Calculated properties

[r2SCAN+D3(BJ)] monoclinic TaNbI6Br2 (C2), uniaxially strained by -0.75% along [010]: cell volume per atom = 34.5 A^3/atom
[MVS] hexagonal SrHOF (P6_3mc): electron effective mass = 0.52 mₑ
[HSE06] C40 WSi2, uniaxially strained by +2% along [0001]: photon energy at which the absorption coefficient reaches 10 μm⁻¹ = 1.488 eV, reflectance at 589 nm = 51.15 %, n(589 nm) = 5.753, optical extinction coefficient at a wavelength of 589 nm = 1.225, n(193 nm) = 2.671, optical extinction coefficient at a wavelength of 193 nm = 3.652 [observed: unstrained WSi2 (C11b, I4/mmm): refractive index 3.369 (single crystal, at 400 nm, along c, reflectivity and ellipsometry)]
[PBEsol] V2Ta4C3N3 (P3m1): ΔHf = -0.76 eV per atom
[PBEsol] WPt5 (P4/mmm): ΔHf = -0.16 eV per atom
[MACE-MPA-0 (machine-learned potential)] tetragonal UCuAs2 (P4/nmm), biaxial ε∥ = +0.5%, (001) plane: strain energy per atom = 0.454 meV/atom, average in-plane stress (tensile positive) = 0.771 GPa
[PET-MAD-S 1.6 (machine-learned potential)] Ni4CuAgIn6 (P2/m), +1.6% uniaxial strain along [100]: strain energy per atom = 1.641 meV/atom, longitudinal stress in uniaxial tension (+) or compression (−) = 1.775 GPa
[HSE06] cubic Hf4Pt7Ge6 (Im-3m), at a pressure of 2.5 GPa: calculated band-gap energy = 0.00 eV
[r²SCAN] orthorhombic In2SnGeGa2Se6 (Amm2), biaxial ε∥ = +2.25%, (001) plane: electronic density of states near the Fermi level (within about 0.4 eV) = 0.379 states/eV per atom, strain energy per atom = 6.349 meV/atom, average in-plane stress (tensile positive) = 1.664 GPa
[PBEsol] rhombohedral Zr2VCr2N5 (R3m), at the lattice parameters of Ti2VCr2N5: mean distance to the closest neighbouring atom = 2.029 Å, average nearest-neighbor distance at the 6-coordinate Zr site = 2.165 Å
[HSE06+D3] trigonal ordered In0.5Ga0.5Te (P3m1): bulk modulus B = 3 GPa
[r²SCAN] orthorhombic Pd3ZnO6 (Cmmm), uniaxially strained by -1% along [010]: photon energy at which the absorption coefficient reaches 10 μm⁻¹ = 1.503 eV, reflectance at 589 nm = 45.00 %, n(589 nm) = 4.051, optical extinction coefficient at a wavelength of 589 nm = 1.987, n(193 nm) = 1.517, optical extinction coefficient at a wavelength of 193 nm = 1.604
[rVV10] monoclinic C4H2N4S4 (C2/c): electron effective mass = 3.10 mₑ
[HSE06] triclinic Li2Al2SeS3 (P1), ordered P1 structure with 58% unlike-atom pairs: calculated band-gap energy = 3.13 eV
[MVS] monoclinic La2YIn3S6 (C2/m): calculated minimum direct band gap = 1.784 eV
[HSE06+D3(BJ)] trigonal In2Ga2STe3 (P3m1): calculated band-gap energy = 0.99 eV
[MACE-MPA-0 (machine-learned potential)] TlRbLi2Te2 (P4mm), on the lattice of CsRbLi2Te2: elastic modulus C44 = 1.66 GPa, Poisson's ratio (Hill) = 0.284
[PBEsol+SOC] gamma-FeSi2 (remark: doubtful: it includes the strain energy of another functional's geometry): E − E(Cmce) = 184.8 meV/atom
[r²SCAN] monoclinic Zr3Ti2VPd2 (C2): calculated band-gap energy = 0.00 eV
[r²SCAN] orthorhombic SrMg2Hg6 (Immm): a-axis length = 3.873 Å, lattice constant b = 8.317 Å, unit-cell parameter c = 13.93 Å, volumetric mass density = 9.916 g cm⁻³, mean distance to the closest neighbouring atom = 2.928 Å, shortest Hg–neighbor distance in the first coordination shell = 2.848 Å
[PBEsol] trigonal ordered Sc4.5Al1.5N (P-3m1), biaxial ε∥ = -1.5%, (0001) plane: cell volume per atom = 17.7 A^3/atom
[PBEsol] cubic Mn3Ga (Pm-3m): net spin moment = 1.07 μB/atom [observed: Mn3Ga (D022, I4/mmm): saturation moment per atom 0.26 μB]
[HSE06] tetragonal MgIn2 (I4/mmm): cell volume per atom = 24.4 A^3/atom
[r²SCAN] MgCdSe2 (C2/m), on the lattice of MgPbSe2: mean distance to the closest neighbouring atom = 2.904 Å, average nearest-neighbor distance at the 6-coordinate Cd site = 2.951 Å